Ta at the Σ7 (321)[-111] symmetric tilt grain boundary in bcc Mo, one solute atom per 0.93 nm²; DFT-r2SCAN (remark: not checked against measurements); E$_{seg}$^FS (substitutional site in bulk Mo → as-cleaved surface site, negative = bound) 0.07 eV